Calculated properties

With BEEF-vdW, we obtain for IrCo8 in I4/mmm a net moment of 1.52 μB/atom. With r²SCAN, we obtain for CoCu₂Pt₂ in R3m a net moment of 0.43 μB/atom. With HSE06, we obtain for CsVS3 in P-1 a net moment of 0.20 μB/atom. Calculations on MnZn in P4/mmm with r²SCAN yield a net moment of 1.85 μB/atom. Calculations on the (311) surface of L12 PtNi3 in Pm-3m (5.4 Å film) with HSE06 yield a net moment of 0.85 μB/atom. Calculations on the (101̄0) facet of Ni₃Rh in P6₃/mmc (8.8 Å film) with PBEsol yield a net moment of 0.80 μB/atom. Calculations on Au₆CrPd₂ in C2/m with HSE06 (remark: not the ground state) yield a net moment of 0.50 μB/atom. Calculations on a (0001) film of CrAl3 (about 9 Å thick, with Zn for the outermost Al) with HSE06 yield a net moment of 0.95 μB/atom. Calculations on the (100) facet of CoP₂U in P4/nmm (3.6 Å film) with PBEsol yield a net moment of 0.47 μB/atom. Calculations on PdSmZn in P6̄2m with BEEF-vdW yield a net moment of 2.01 μB/atom. Calculations on the (100) facet of CuGe₂O₇Sr₂ in P4̄2₁m (8.3 Å film) with r²SCAN yield a net moment of 0.08 μB/atom. Calculations on the (101̄0) facet of AlCo₄W in P3̄m1 (4.0 Å film) with BLYP+SOC yield a net moment of 0.86 μB/atom.